Simulation summary

NiCoGeSi (P21, no. 4) (+1.2% uniaxial strain along [100]) was studied in DFT (PBE), where its theoretical band gap equals 0.0 eV.